With HSE06, we obtain for boron incorporated on the oxygen sublattice in B-Nb$_{2}$O$_{5}$ (C2/c, No. 15) (on the 8f site with 2 Nb neighbours at a mean 1.94 Å) (remark: a lower state may be missing; an unsure finite-size correction) a 300 K emission peak width (FWHM) for capture of a VBM hole by the +4 charge state of 0.72 eV. With DD-RSH-CAM, we obtain for Nb on Cd's site in Mg3CdTe4 (P-43m) (an ordered alloy) a 300 K emission peak width (FWHM) for capture of a VBM hole by the 0 charge state of 0.31 eV. With DD-RSH-CAM, we obtain for chromium incorporated on the aluminum sublattice in ordered AlSb$_{0.125}$As$_{0.875}$ (F-43m, No. 216) (an ordered alloy, on the 16e site with 3 As + 1 Sb neighbours at a mean 2.49 Å) (remark: may be too deep; this method missed its lab check on levels) an emission FWHM at 300 K for electron capture in charge state 0 of 0.22 eV. With HSE06, we obtain for palladium incorporated on the aluminum sublattice in B3 AlSb a 300 K emission peak width (FWHM) for capture of a VBM hole by the -2 charge state of 0.20 eV. With DD-RSH-CAM, we obtain for vanadium (V, which isn't a vacancy) on Zn's site in MgZn3Se4 (P-43m) (an ordered alloy) (remark: this method missed its lab check on levels) an emission FWHM at 300 K for electron capture in charge state +1 of 0.41 eV. Calculations on barium incorporated on the zinc sublattice in ordered Mg$_{0.5}$Zn$_{0.5}$O (Pmc2$_{1}$, No. 26) (an ordered alloy) with HSE06 yield an emission FWHM at 300 K for electron capture in charge state +1 of 0.60 eV. Calculations on vanadium incorporated on the titanium sublattice in cubic SrTiO$_{3}$ (Pm-3m, No. 221) with DD-RSH-CAM (remark: a charge may not be stable; this method missed its lab check on levels) yield a 300 K emission peak width (FWHM) for capture of a VBM hole by the -1 charge state of 0.79 eV. Calculations on gadolinium incorporated on the lithium sublattice in trigonal LiNbO$_{3}$ with DD-RSH-CAM yield a 300 K emission peak width (FWHM) for capture of a VBM hole by the +1 charge state of 0.63 eV. With HSE06, we obtain for manganese incorporated on the gallium sublattice in ordered Ga$_{0.25}$Al$_{0.75}$P (P-43m, No. 215) (an ordered alloy) (remark: this method missed its lab check on levels) an emission FWHM at 300 K for electron capture in charge state 0 of 0.28 eV. With HSE06, we obtain for iridium incorporated on the indium sublattice in ordered In$_{0.5}$Al$_{0.5}$P (P-4m2, No. 115) a 300 K emission peak width (FWHM) for capture of a VBM hole by the -1 charge state of 0.25 eV. Calculations on Ni on Sc's site in cubic Sc2O3 (Ia-3) (on the 8a site with 6 O neighbours at a mean 2.12 Å) with HSE06 (remark: this method missed its lab check on levels) yield an emission FWHM at 300 K for electron capture in charge state 0 of 0.77 eV. With HSE06, we obtain for interstitial W in MgZn7Se8 (F-43m) (an ordered alloy) (remark: a lower state may be missing; this method missed its lab check on levels) an emission FWHM at 300 K for electron capture in charge state +3 of 0.30 eV.